Simulation summary

Calculations on a surface Hf atom (bonded to 6 O, and to N of the adsorbate; 1.8 Å below the adsorbate-free surface's top heavy atom; one of 2 alike) beside the adsorbed product of the step O-Hf(NEtMe)3* + O3 → O-Hf(NEtMe)2(NMeCHMe-OOOH)* (earlier: Hf(NEtMe)4 binds at O-H and loses NEtMe as HNEtMe) on hydroxylated monoclinic HfO2(-111), with 2.3 terminal OH and 2.3 bridging OH per nm² (coverage 0.76 per nm²) with r²SCAN on r²SCAN+rVV10 geometries (remark: the product may have lower forms) yield a ground-state partial charge on Hf from Bader analysis of 2.64 e, a final-state Bader charge of Hf, including the core-hole charge of 2.77 e and a spread of the Hf 4f7/2 initial-state shifts across like atoms (highest minus lowest) of 0.07 eV.

With r²SCAN on r²SCAN+rVV10 geometries, we obtain for a Hf atom (bonded to 4 N, and to O of the surface) of intact adsorbed Hf(NEtMe)4 on SiO2 (amorphous, 4.1 surface OH per nm²) (surface coverage 0.69 nm⁻²) (remark: one small patch, and a learned potential made the glass; the surface is metastable, as it has a lower form; at best metastable, as a reacted form is lower) a ground-state partial charge on Hf from Bader analysis of 2.37 e, a final-state Bader charge of Hf, including the core-hole charge of 2.36 e and a gain in QTAIM electron population of the adsorbate due to the core hole (exaggerates the charge transfer) of 0.12.

With r²SCAN on r²SCAN+rVV10 geometries, we obtain for a Hf atom (in C6H16HfN2; bonded to 2 N, and to 2 O of the surface) of the adsorbed product of the step O-H* + O-Hf(NEtMe)3* → (O)2Hf(NEtMe)2* + HNEtMe (earlier: Hf(NEtMe)4 binds at O-H and loses NEtMe as HNEtMe) on Si(100)(2×1) with 0.5 ML OH and 0.5 ML H paired on each dimer, with OH confined to one side of the row (surface coverage 0.85 nm⁻²) (remark: the product may have lower forms) a ground-state partial charge on Hf from Bader analysis of 2.42 e.

With r²SCAN on r²SCAN+rVV10 geometries, we obtain for a Hf atom (bonded to 10 C and 2 Cl, and to O of the surface) of intact adsorbed HfCp2Cl2 on Ru(0001), with a quarter layer of O in hcp hollows (2×2) (coverage 0.99 per nm²) a ground-state partial charge on Hf from Bader analysis of 2.23 e, a final-state Bader charge of Hf, including the core-hole charge of 2.05 e and a gain in QTAIM electron population of the adsorbate due to the core hole (exaggerates the charge transfer) of 0.75.

Calculations on a Hf atom (bonded to 4 Cl, and to N of the surface) of intact adsorbed HfCl4 on β-Si3N4(0001) with 6.0 NH2 and 6.0 NH per nm² (coverage 0.67 per nm²) with r²SCAN on r²SCAN+rVV10 geometries (remark: less sure, as electrons probably drifted into a level that the hole pulls down) yield a final-state Bader charge of Hf, including the core-hole charge of 2.36 e and a gain in QTAIM electron population of the adsorbate due to the core hole (exaggerates the charge transfer) of 0.27.

Calculations on a Hf atom (bonded to 7 O at 2.05 to 2.81 Å and 1 N at 2.82 Å; bonded to the added O; 2.8 Å into the amorphous HfO2 from the electrode's outer plane) at interstitial O (1.7 Å into the amorphous HfO2 from the electrode's outer plane) in a stack of non-crystalline HfO2 confined between the (001) faces of two TiN electrodes with r²SCAN (remark: one small model of the interface; the stack has a lower, rebuilt form; includes a wider rearrangement of the stack; atoms move off their sites) yield a Bader partial charge q of hafnium (ground state) of 2.72 e and an electron gain on the core-hole atom in bands within about 1 eV of the Fermi level of 0.39.

With r²SCAN, we obtain for F on O's site next to interstitial H in HfZrO4 (Pc) (polar orthorhombic phase, Hf and Zr in alternate (001) planes, charge 0, on the O site with 2 Zr at 2.04 to 2.16 Å and 1 Hf at 2.13 Å) a QTAIM charge of a single Hf atom 2.9 Å away from the defect centre of 2.60 e, a QTAIM charge of a single O atom 3.0 Å away from the defect centre of -1.33 e, a q_Bader(O) averaged over 2 atoms 3.2 Å from the defect center of -1.33 e, a QTAIM charge of a single Zr atom 3.2 Å away from the defect centre of 2.67 e, a QTAIM charge of a single O atom 3.3 Å away from the defect centre of -1.31 e and a QTAIM charge of a single O atom 3.4 Å away from the defect centre of -1.31 e.

Calculations on a Hf atom (in C9H24HfN3; bonded to 3 N, and to N of the surface) of the adsorbed product of the step Hf(NEtMe)4 → Hf(NEtMe)3* + NEtMe* on bare TiN(100) (coverage 0.86 per nm²) with r²SCAN on r²SCAN+rVV10 geometries (remark: the product may have lower forms) yield a ground-state partial charge on Hf from Bader analysis of 2.18 e, a final-state Bader charge of Hf, including the core-hole charge of 1.93 e and a gain in QTAIM electron population of the adsorbate due to the core hole (exaggerates the charge transfer) of 1.07.